rhombohedral RaSrBr4 (space group R-3m) (+1% isotropic strain within the (0001) plane) was studied in PET-MAD-S 1.6+D3(BJ) (machine-learned potential), where its energy relative to the unstrained cell equals 0.548 meV/atom and its mean in-plane stress, positive in tension equals 0.259 GPa.
cubic TiCu2Al (space group Fm-3m) was studied in mBEEF, where its calculated band gap equals 0.00 eV.
Within HSE06, monoclinic PbCd3S4 (space group Cm) (+1% isotropic strain within the (100) plane) is found to have a longest distance from Cd to its first shell of neighbours of 2.683 Å and a strain normal to the (100) plane of -0.419 %.
Within PET-OMat-S (machine-learned potential), cubic MgYFe4 (space group F-43m) is found to have a shear modulus (Hill average) of 53.36 GPa, a Young's modulus (Hill average) of 128.8 GPa, an elastic constant C11 of 137.0 GPa, an elastic constant C12 of 41.49 GPa, an elastic constant C44 of 57.45 GPa and a Poisson's ratio (Hill average) of 0.207.
Within MACE-MPA-0 (machine-learned potential), hexagonal RbLaO2 (space group P63/mmc) is found to have an elastic constant C44 of 19.55 GPa, a Poisson's ratio (Hill average) of 0.275, a longitudinal speed of sound in a polycrystal of 4.476 km/s, a transverse speed of sound in a polycrystal of 2.493 km/s and an elastic Debye temperature of 303.6 K.
Within r²SCAN, tetragonal SrPdAuSi2 (space group I-4m2) (-1.2% [110] uniaxial strain) is found to have a mean transverse strain of 0.413 %.
tetragonal In2Ga3Sb5 (space group I-4m2) was studied in r²SCAN+SOC (remark: doubtful: it includes the strain energy of another functional's geometry), where its formation energy equals -0.22 eV/atom.
Within r²SCAN+rVV10, ZrMoSe4 (space group Pmmn) is found to have a volume of 22.7 Å³/atom.